compound & symmetry & method & strongest infrared line [cm-1] & strongest infrared line's intensity [km/mol] & total infrared intensity [km/mol] & highest polar longitudinal frequency [cm-1] \\
\hline
Nb$_2$MoO$_6$ & No. 13 & r2SCAN+U and PBEsol+U & 489 & 1896 & 11564 & 733 \\
Cu2O3 & Fdd2 & DFT (r2SCAN) & 623 & 423 & 1142 & 657 \\
V(PO4)F & C2/c & r2SCAN+U and HSE06 & 905 & 3106 & 11747 & 1200 \\
Mn$_2$GaCrO$_6$ & No. 1 & r2SCAN+U and HSE06 & 504 & 1866 & 8169 & 736 \\
CrSnMoO$_6$ & No. 102 & r2SCAN+U and HSE06 & 437 & 3055 & 11436 & 785 \\
Pr$_2$NiZrO$_6$ & No. 14 & r2SCAN+U and HSE06 & 365 & 1307 & 9490 & 651 \\
Ni$_2$Pt$_3$O$_8$ & No. 12 & r2SCAN+U and HSE06 & 567 & 1039 & 5818 & 698 \\
MgMnCr$_4$Se$_8$ & No. 216 & r2SCAN and HSE06 & 254 & 1510 & 2685 & 312 \\
Hg2CdO2(SeO4) & P-1 & DFT (r2SCAN) & 631 & 820 & 4347 & 901 \\
Ca$_4$O$_3$F$_2$ & No. 12 & DFT (r2SCAN) & 350 & 935 & 4515 & 566 \\
CdZn3S4 & P-43m & DFT (r2SCAN) & 259 & 2184 & 2204 & 329 \\
LiSm2OsO6 & P21/c & r2SCAN and HSE06 & 309 & 1022 & 8926 & 701 \\
CaCoN & No. 123 & r2SCAN+U and PBEsol+U & 775 & 1580 & 2523 & 864 \\
BaB$_2$O$_4$ & No. 60 & DFT (r2SCAN) & 1388 & 2763 & 6125 & 1560 \\
graftonite-type Mn$_3$(PO$_4$)$_2$ & - & r2SCAN+U and HSE06 & 1018 & 1611 & 8515 & 1141 \\
SrAg$_2$GeSe$_2$S$_2$ & No. 5 & DFT (r2SCAN) & 378 & 346 & 1670 & 397 \\
Cu2CdGeSeS3 & Cm, monoclinic & DFT (r2SCAN) & 347 & 302 & 1627 & 377 \\
Ba$_2$NiTe$_4$O$_{10}$Cl$_2$ & No. 2 & r2SCAN+U and HSE06 & 573 & 2031 & 11986 & 774 \\
Pr$_5$C$_2$Cl$_9$ & No. 2 & DFT (r2SCAN) & 555 & 883 & 5487 & 1133 \\
Mg2SiO4 & P-3m1 & DFT (r2SCAN) & 856 & 1101 & 4160 & 1085 \\
CdSeO$_4$ & No. 31 & DFT (r2SCAN) & 798 & 651 & 2636 & 949 \\
KMnPO$_4$ & No. 2 & r2SCAN+U and HSE06 & 1013 & 778 & 3722 & 1124 \\
YVO3 & C2/c & r2SCAN+U and HSE06 & 405 & 609 & 5007 & 738 \\
SrAg$_2$(CO$_3$)$_2$ & No. 147 & r2SCAN+rVV10 and r2SCAN & 1392 & 6043 & 7413 & 1502 \\